Computed values

* zinc-blende ZnSe (F-43m), -2% biaxial strain in the (001) plane: Stillinger-Weber (force field) strain energy Es 5.246 meV/atom, direction-averaged in-plane stress σip (positive for tension) -1.894 GPa
* zinc-blende indium phosphide, -1.2% uniaxial deformation along [111]: SevenNet-l3i5+D3(BJ) (machine-learned potential) strain energy Es 1.169 meV/atom, uniaxial stress (tension positive) -1.198 GPa
* hexagonal diamond silicon, +3% equibiaxial strain in (101̄0): r2SCAN strain energy Es 24.59 meV/atom, direction-averaged in-plane stress σip (positive for tension) 6.235 GPa
* ScInAlN₃ (P3m1), +3% uniaxial deformation along [0001], cell otherwise fixed: LDA strain energy Es 12.58 meV/atom, uniaxial stress (tension positive) 13.22 GPa
* CuAu-ordered GaAlN₂, -1% equibiaxial strain in (001): r²SCAN+rVV10 strain energy Es 2.013 meV/atom, direction-averaged in-plane stress σip (positive for tension) -2.943 GPa
* B2 ruthenium aluminide, +1.6% uniaxial deformation along [110], cell otherwise fixed: SevenNet-l3i5 (machine-learned potential) strain energy Es 2.968 meV/atom, uniaxial stress (tension positive) 4.282 GPa
* löllingite (iron diarsenide), -3% uniaxial deformation along [100]: r2SCAN strain energy Es 12.59 meV/atom, uniaxial stress (tension positive) -8.897 GPa
* calcite calcium carbonate (R3̄c), -0.8% equibiaxial strain in (0001): PBEsol strain energy Es 0.780 meV/atom, direction-averaged in-plane stress σip (positive for tension) -1.118 GPa